Calculated properties

Calculations on a neutral missing Ni atom (next to 2 Co, 4 Ni and 6 Pt) in CoNi3Pt4 in C2/m, No. 12 (24-atom supercell) with HSEsol yield an average DOS within approximately ±0.4 eV of the Fermi level of 0.322 states/eV per atom, a spin polarization around the Fermi energy of -12.95 %, a net μ_spin per cell of 17.46 μ_B and a highest spin magnetic moment among all atomic sites of 2.330 μ_B.
Calculations on a neutral Sr vacancy in Sr2CaZn9 in C2/m (36-atom cell) with TASK yield an average DOS within approximately ±0.4 eV of the Fermi level of 0.398 states/eV per atom.
With optB88-vdW, we obtain for a Ru atom occupying an Au lattice site in yuanjiangite (AuSn) (1/16 substitution) an average DOS within approximately ±0.4 eV of the Fermi level of 0.375 states/eV per atom.
Calculations on a Hg atom occupying an In lattice site (site 3 of 3) in Au4In5Sn3 in I-42m, No. 121 (20% Hg substitution) with r²SCAN yield an average DOS within approximately ±0.4 eV of the Fermi level of 0.310 states/eV per atom.
Calculations on CuGa4Rh3 in C2/m, No. 12 with r²SCAN yield an average DOS within approximately ±0.4 eV of the Fermi level of 0.301 states/eV per atom.
Calculations on Ge4InSr2Zn3 in P-4m2, No. 115 with MN15-L yield an average DOS within approximately ±0.4 eV of the Fermi level of 0.225 states/eV per atom.
Calculations on AuMg2 in Pnma, No. 62 with GGA-PBEsol yield an average DOS within approximately ±0.4 eV of the Fermi level of 0.333 states/eV per atom.
With GGA-PBEsol, we obtain for CoNiZnZr in I-4m2, No. 119 (remark: doubtful: the cells may differ in a second way, such as a distortion that only some of them made, so their differences needn't come from the stated change) an average DOS within approximately ±0.4 eV of the Fermi level of 0.722 states/eV per atom.
Calculations on AgAl6Cu2Ni in Cm, No. 8 with GGA-PBEsol yield an average DOS within approximately ±0.4 eV of the Fermi level of 0.247 states/eV per atom.
Calculations on a C atom occupying a N lattice site (site 3 of 3) in Hf2MoN3 in P-6m2, No. 187 (1/24 substitution) with GGA-PBEsol yield an average DOS within approximately ±0.4 eV of the Fermi level of 0.541 states/eV per atom.
With r²SCAN, we obtain for a neutral Ti vacancy (6-fold site) in Ti10PtSb5 in I422 (32-atom cell) an average DOS within approximately ±0.4 eV of the Fermi level of 0.900 states/eV per atom.
Calculations on a Ga atom occupying an Al lattice site (site 1 of 4) in Al8La3Sr in P3m1, No. 156 (1/24 substitution) with AM05 yield an average DOS within approximately ±0.4 eV of the Fermi level of 0.615 states/eV per atom.